First-principles data

With r2SCAN+SOC, we obtain for a (10$\bar{1}$0) slab of La$_3$Pd$_2$CuAl$_3$ (space group P$\bar{6}$2m) (18.8 Å thin film) an electron work function of 2.47 eV.

Calculations on the (10-11) surface of La4Ga2Al (space group R-3m) (13.3 Å film) with r²SCAN yield an electron work function of 2.65 eV.

Calculations on a (001)-oriented film of Ni$_2$AuCu$_8$ (approximately 11 Å thick, indexed in the ordered unit cell, with Li on the outermost Cu sites) with GGA-PBEsol yield an electron work function of 3.28 eV.

Calculations on the (101) surface of YGeS (space group P4/nmm) (10.3 Å film) with GGA-PBEsol (remark: doubtful) yield an electron work function of 4.28 eV.

Calculations on a (001) slab of ZrCoGe (space group Pnma) (7.1 Å thin film) with LDA yield an electron work function of 3.76 eV.

Calculations on the (110) surface of TiMnRuSn (space group F-43m) (6.5 Å film) with r²SCAN (remark: doubtful) yield an electron work function of 4.36 eV.

With r2SCAN+D3(BJ), we obtain for a sheet of TaPtS2Se2 (space group Cm) (3 layers) (remark: doubtful) an electron work function of 4.81 eV.

With HSEsol, we obtain for a (010) slab of Sr$_2$Ni$_2$As$_2$N (space group C2/m) (4.0 Å thin film) an electron work function of 2.70 eV.

With vdW-DF3-opt2, we obtain for a sheet of Hf2ZrNbS8 (space group Pm) (1 layer) an electron work function of 5.66 eV.

Calculations on a (101) slab of HfTa$_5$Mo$_4$ (space group P4/mmm) (9.5 Å thin film) with HISS yield an electron work function of 3.68 eV.

With N12, we obtain for a (11$\bar{2}$0) slab of Ti$_4$InGeC$_2$ (space group P$\bar{6}$m2) (7.7 Å thin film) an electron work function of 3.12 eV.

With HSE06, we obtain for a (11$\bar{2}$0) slab of Pd$_2$Te$_3$ (space group R$\bar{3}$) (10.6 Å thin film) an electron work function of 5.12 eV.